We ran HSE06+D3(BJ) on AuCl3 (space group P21/c) (+1.5% shear strain between [001] and [010]) and found that its calculated E_gap is 2.37 eV. We ran WC on chalcopyrite MgGeAs2 and found that its calculated E_gap is 0.66 eV.